Simulation summary

## gas-phase dissociative ionization e⁻ + Me2SO2 → CH3SO2CH2⁺ (rearranged) + H + 2 e⁻, parent molecule: dimethyl sulfone
B2GP-PLYP-D3(BJ)//ωB97X-D3(BJ) results
remark: not checked against measurements
thermochemical threshold energy at 0 K: 11.84 eV